compound	space group	case	theory	remark	relaxation energy (charge +1, from the geometry of charge 0) [eV]	Huang Rhys factor (charge +1, from the geometry of charge 0)	effective phonon energy (charge +1, along the +1/0 configuration coordinate) [meV]	relaxation energy (charge 0, from the geometry of charge +1) [eV]	Huang Rhys factor (charge 0, from the geometry of charge +1)	effective phonon energy (charge 0, along the +1/0 configuration coordinate) [meV]
diamond cubic Si	Fd-3m	Se on Si's site next to interstitial Cl, net spin 0 μB at charge +1 and 1 μB at charge 0	HSE06	it has rearranged away from the named sites; depends on the cell's size; such values missed their lab check	0.02	0.56	29	0.01	0.52	28